Calculated properties

According to rev-vdW-DF2, Pt2ZrSSe5 [Cm, #8] (remark: doubtful: the gap is so narrow that the bands may be inverted) has a hole mass (harmonic mean over directions) of 0.610 m_e.
At the r2SCAN level, Pd3Pt3Y2 [Pmmm, #47] (+3% isotropic strain within the (001) plane) shows a longest distance from Pd to its first shell of neighbours of 2.970 Å and a strain normal to the (001) plane of -3.686 %.